Computed values

Calculations on the (110) surface of CsCl-type MgRh (space group Pm-3m) (4.4 Å film) with LDA yield a DOS within ~0.2 eV of EF of 1.615 states/eV per atom. With PBE, we obtain for ordered Mg0.6Zn0.1Cd0.3O (space group Pm) an E_f of -1.99 eV per atom. With MACE-MPA-0 (machine-learned potential), we obtain for W2Co3Mo3 (space group C2) (remark: doubtful: the cell and its end members may not have kept one structure) an energy of mixing ΔE_mix (reference states: WMo3 and WCo3, both in space group P2/m) of 150.5 meV per atom. With BLYP+D3(BJ), we obtain for the (0001) surface of ilmenite-type MgSnO3 (space group R-3) (4.8 Å film) (remark: doubtful: it includes the strain energy of another functional's geometry) a surface energy per unit area of 1.55 J m-2. Calculations on a (111) film of Ni3Fe (about 8 Å thick, with Co for the outermost Ni) with PBEsol yield a mean distance to the closest neighbouring atom of 2.425 Å, a vertical distance between the top and bottom atoms of 5.990 Å and a separation between a replacement atom and the closest atom in the rest of the thin film of 2.413 Å. With PBE, we obtain for a free-standing 2D crystal of V2F3Br3 a highest spin magnetic moment among all atomic sites of 1.609 μ_B. With HSE06@PBE, we obtain for the (100) surface of Pb5S4Se (space group C2/m) (6.2 Å film) (remark: doubtful: the step to a band edge, which was taken from another method's bands, may not hold here) an E_vac − E_CBM of 3.83 eV. With HSE06@PBE, we obtain for a (10-10)-oriented surface of wurtzite MgTe (7.9 Å thick film) an E_vac − E_CBM of 3.04 eV. With MACE-MPA-0 (machine-learned potential), we obtain for a neutral hafnium-site vacancy in Zr2HfSiO8 (space group Cmmm) (48 atoms per supercell, pure elements as reference) a formation energy of 14.19 eV. Calculations on the (11-20) surface of Zn2SSe (space group R3m) (5.8 Å film) with HSE06@PBE yield a calculated lowest direct band-gap energy E_dir of 3.271 eV. With PW91, we obtain for ordered Ge0.5Si0.5O2 (space group C222_1) a calculated maximum gap around the Fermi energy of 4.270 eV and a calculated HOMO-LUMO gap of 4.270 eV. With LDA, we obtain for CdZn5S3O3 (space group P3m1) a bulk modulus of 104 GPa. With PBEsol, we obtain for a (110)-oriented surface of full-Heusler MnCo2Si (7.9 Å thick film) a mean distance to the closest neighbouring atom of 2.350 Å, a slab thickness between the outermost nuclei of 6.116 Å and a shortest interatomic distance of 2.290 Å. With RPBE, we obtain for Cd3Hg3S3Te2Se (space group P31m) a maximum phonon frequency at Γ (simulation cell) of 239.1 cm⁻¹. Calculations on NaTiWO4 (space group P3m1) with LDA yield a DOS within ~0.2 eV of EF of 0.464 states/eV per atom, a spin polarization near the Fermi level of 26.88 % and a highest spin magnetic moment among all atomic sites of 0.553 μ_B. Calculations on a (001)-oriented surface of TiGeO4 (space group I4_1/a) (5.1 Å thick film) with LDA+U yield an ionisation energy of 7.79 eV. Calculations on a (11-20)-oriented surface of MgZnNF (space group P-6m2) (7.0 Å thick film) with PBEsol+D3 yield a calculated energy band gap of 1.43 eV. Calculations on a thin (010)-oriented layer of InI (t ≈ 12 Å, outermost In atoms replaced with Na) with PBEsol yield an E_vac − E_CBM of 2.75 eV. Calculations on alpha-PbO2-type SiO2 with r²SCAN yield a calculated energy band gap of 6.56 eV. Measurements on SiO2 (hexagonal, P3121) find a band gap of 8.9 eV (direct). Calculations on a thin (0001)-oriented layer of GeO2 (t ≈ 10 Å, outermost O atoms replaced with S) with PBEsol yield a calculated lowest direct band-gap energy E_dir of 1.872 eV. With r²SCAN, we obtain for Ca substituting for Sr in SrYCoO4 (space group I4mm) (1 in 5) (remark: doubtful: the average over energy may be far from the value at the Fermi level itself, and can even change the other way) a DOS within ~0.4 eV of EF of 0.032 states/eV per atom. With PBEsol, we obtain for a (100)-oriented surface of CaCoNiAs2 (space group I-4m2) (6.0 Å thick film) a calculated energy band gap of 0.00 eV. Calculations on a (010)-oriented surface of ordered Ba0.5Sr0.5ZnOS (space group Amm2) (9.6 Å thick film) with PBE (remark: doubtful: it includes the strain energy of another functional's geometry) yield a surface energy per unit area of 0.86 J m-2. Calculations on Ta3Nb3Fe7 (space group R3m) with SevenNet-l3i5 (machine-learned potential) yield an E_f of -0.21 eV per atom.